DFT results

monoclinic ScOBr in C2/m, using the ScOI cell parameters by optB86b-vdW → calculated band gap 3.13 eV
tetragonal Ga2BP2As in I-4m2, using the Al2BP2As cell parameters by HSE → calculated band gap 1.23 eV
monoclinic C7H5P in Pc, using the C7H5As cell parameters by DD-PBE0 → calculated band gap 5.24 eV
trigonal Cs3Cl2Br in P-3m1 by GW (G₀W₀@PBE) → calculated band gap 7.19 eV
Ge2Sn3ZnO6 in P4mm by rVV10 → calculated band gap 1.15 eV
orthorhombic CuInSbSe4 in Imma by LDA+U → calculated band gap 0.00 eV
monoclinic C6H16I2N2Pd in C2/c, at p = 3 GPa by M05 → calculated band gap 3.51 eV
monoclinic CoSi2 in C2/m by HSE → calculated band gap 0.00 eV
cubic RhNi7 in Fm-3m, under biaxial strain of -0.8% in the (001) plane by PBEsol+DMFT → calculated band gap 0.00 eV
trigonal CsKSnF6 in P312 by HSE → calculated band gap 7.78 eV
orthorhombic PbGe2Si5 in Pmm2 by HSE → calculated band gap 0.47 eV
tetragonal PtInPb in P4/nmm by HSE12+SOC → calculated band gap 0.00 eV
tetragonal Li2MoTe4 in I-42m, at p = 3 GPa by HSE → calculated band gap 0.28 eV
TaRh in P21/m by BEEF-vdW → calculated band gap 0.00 eV [expt.: TaRh (phase not stated): band gap = 0 eV (a metal, no gap)]
CaIn2Te4 in I422, -4.5% biaxial strain in the (001) plane by LDA → calculated band gap 0.48 eV
monoclinic Ti4Ni4GeSi3 in Pm, uniaxially strained by -0.5% along [100] by GGA-PBEsol → calculated band gap 0.00 eV
tetragonal XeF2 in I4/mmm by LDA → calculated band gap 2.15 eV
tetragonal NbRu3 in I4/mmm, uniaxially strained by -3.6% along [001] by HSE → calculated band gap 0.00 eV [expt.: unstrained NbRu3 (phase not stated): band gap = 0 eV (a metal, no gap)]
triclinic Sc2Si4O11 in P-1 by GW (G₀W₀@HSE06) → calculated band gap 7.70 eV
trigonal Sn3Cd3SSe5 in P3m1 by HSE12s → calculated band gap 0.84 eV
trigonal Ta3CrW2C3 in P3m1 by GGA-PBEsol → calculated band gap 0.00 eV
NaCuSe in Cmme by HSE → calculated band gap 2.89 eV
orthorhombic InSb in Cmcm, under biaxial strain of +1% in the (010) plane by GGA-PBEsol → calculated band gap 0.00 eV [expt.: unstrained InSb (zincblende, F-43m): band gap = 0.17 eV (300 K)]
monoclinic La6P2SbAs3 in Cm by HSE → calculated band gap 0.00 eV
rhombohedral Nb6Pd7 in R-3m by GGA-PBEsol → calculated band gap 0.00 eV
Ba2Bi2O7 in C2/m, -3.6% biaxial strain in the (010) plane, other dimensions held by GW (G₀W₀@r2SCAN) → calculated band gap 3.12 eV
tetragonal BeZrIrAl in P42/mmc by LDA → calculated band gap 0.00 eV
monoclinic C2H6Zn in P21/c, at p = 6 GPa by r2SCAN+rVV10 → calculated band gap 4.18 eV
tetragonal YBiO4 in I41/amd by HSE → calculated band gap 2.49 eV
orthorhombic CN2OSe2 in P212121, at p = 1 GPa by LDA → calculated band gap 1.05 eV
rhombohedral Sn2BiNbO6 in R3, uniaxially strained by +4.5% along [11-20] by LDA → calculated band gap 1.83 eV
tetragonal PrCuAl3 in I4mm by HSE → calculated band gap 0.00 eV